First-principles data

Ba2Ni4Ga3Sn [P-4m2] was studied in r²SCAN, where its average Bader volume per Ba atom equals 24.5 Å3, its average Bader volume per Ni atom equals 17.6 Å3, its average Bader volume per Ga atom equals 18.8 Å3 and its average Bader volume per Sn atom equals 22.9 Å3. Within r²SCAN, Ir1 Ni1 Sn1 Zn1 [F-43m, no. 216] is found to have an average Bader volume per Ni atom of 12.3 Å3, an average Bader volume per Ir atom of 20.1 Å3, an average Bader volume per Zn atom of 11.0 Å3 and an average Bader volume per Sn atom of 14.9 Å3. Ga3 Pd2 Rh3 [Immm, no. 71] was studied in r²SCAN, where its average Bader volume per Rh atom equals 16.3 Å3, its average Bader volume per Pd atom equals 15.3 Å3 and its average Bader volume per Ga atom equals 10.8 Å3. Within r2SCAN+U, Ba2 Fe1 O4 [I4/mmm, no. 139] is found to have an average Bader volume per Ba atom of 22.8 Å3, an average Bader volume per Fe atom of 7.0 Å3 and an average Bader volume per O atom of 13.2 Å3. Within r²SCAN, Mg1 Sc3 [Immm, no. 71] is found to have an average Bader volume per Sc atom of 19.8 Å3 and an average Bader volume per Mg atom of 30.0 Å3. IrIn2Sn [Cmcm] was studied in r²SCAN, where its average Bader volume per Ir atom equals 23.4 Å3, its average Bader volume per In atom equals 19.9 Å3 and its average Bader volume per Sn atom equals 21.5 Å3. Within r²SCAN, As2 Ba1 Ca1 Pt2 [P-3m1, no. 164] is found to have an average Bader volume per Ba atom of 26.1 Å3, an average Bader volume per Ca atom of 13.6 Å3, an average Bader volume per Pt atom of 27.3 Å3 and an average Bader volume per As atom of 23.8 Å3. Within r²SCAN, Fe6 Ga6 La1 [Immm, no. 71] is found to have an average Bader volume per La atom of 19.6 Å3, an average Bader volume per Fe atom of 13.1 Å3 and an average Bader volume per Ga atom of 15.8 Å3. Within r2SCAN+rVV10, Br6 Ge1 Rb4 [R-3c, no. 167] is found to have an average Bader volume per Rb atom of 28.5 Å3, an average Bader volume per Ge atom of 17.9 Å3 and an average Bader volume per Br atom of 41.3 Å3. Within r²SCAN, YPd3Au4 [Immm] is found to have an average Bader volume per Y atom of 13.0 Å3, an average Bader volume per Pd atom of 17.3 Å3 and an average Bader volume per Au atom of 18.6 Å3. Within r²SCAN, B6 Ga1 O12 P1 Zn3 [R3m, no. 160] is found to have an average Bader volume per Zn atom of 11.1 Å3, an average Bader volume per Ga atom of 10.1 Å3, an average Bader volume per B atom of 1.2 Å3, an average Bader volume per P atom of 25.8 Å3 and an average Bader volume per O atom of 12.1 Å3. Within r2SCAN+rVV10, C₂H₃Cl₃ [Pnma, no. 62] is found to have an average Bader volume per C atom of 7.9 Å3, an average Bader volume per H atom of 6.4 Å3 and an average Bader volume per Cl atom of 29.0 Å3. Ir1 Zn3 Zr4 [Pmmm, no. 47] was studied in r²SCAN, where its average Bader volume per Zr atom equals 15.5 Å3, its average Bader volume per Ir atom equals 26.0 Å3 and its average Bader volume per Zn atom equals 19.2 Å3. Within r²SCAN, Al1 K1 Na2 O3 [Pnma, no. 62] is found to have an average Bader volume per K atom of 19.0 Å3, an average Bader volume per Na atom of 8.6 Å3, an average Bader volume per Al atom of 3.5 Å3 and an average Bader volume per O atom of 19.0 Å3. Within r²SCAN, post-perovskite NaMgF₃ is found to have an average Bader volume per Na atom of 7.8 Å3, an average Bader volume per Mg atom of 4.4 Å3 and an average Bader volume per F atom of 14.1 Å3. Within r²SCAN, Al4 Ba6 O15 Sc2 [P2/c, no. 13] is found to have an average Bader volume per Ba atom of 22.8 Å3, an average Bader volume per Sc atom of 8.6 Å3, an average Bader volume per Al atom of 3.6 Å3 and an average Bader volume per O atom of 15.7 Å3.